Simulation summary

We ran rev-vdW-DF2 on the band of the Se-H stretch of SeH bonded to Hf (one mode per cell) at the reacting site after the step O-HfCl3* + H2Se → O-HfCl2(SeH)* + HCl (earlier: HfCl4 binds at O-H and loses Cl as HCl) on alpha-cristobalite SiO₂ (101) surface carrying 4.9 × 10¹⁴ single silanols/cm² (cell covering 1.6 square nanometres) (remark: such values missed their lab check in r2SCAN+rVV10; the product may have lower forms) and found that its wave number (harmonic) is 2300 cm-1.

We ran HISS on Ge on Si's site near the interface of HfO2/SiO2 on Si(001) (1.2 Å into the amorphous SiO2 from interface 2, the first interface of SiO2 with HfO2, at a site bonded to 4 O) (remark: one site in one model; one charge is only metastable; includes a wider rearrangement of the stack; the same calculation in HSE06 missed its lab check) and found that its thermodynamic charge-state transition energy (0/-1) from the top of the silicon valence band is 1.82 eV.

We ran r2SCAN on r2SCAN+rVV10 geometries on a C atom (in CHO; bonded to H and O, and to N of the surface) of reacted HCOOH (split into OH (on Si) and CHO (on N and Si)) on clean (0001) surface of β-Si₃N₄ (θ = 0.67 nm⁻²) (remark: the surface is metastable, as it has a lower form; other products may be lower) and found that its Bader effective charge of carbon in the ground state is 1.39 e.

When the reaction CHCHCH* → CHCHC* + H* on Al/Cu-terminated θ-CuAl2(101) is calculated with optB88-vdW//rev-vdW-DF2 (remark: the same calculation in rev-vdW-DF2 missed its lab check; the surface itself rearranges), the transition-state energy relative to the adsorbed reactant is 1.34 eV.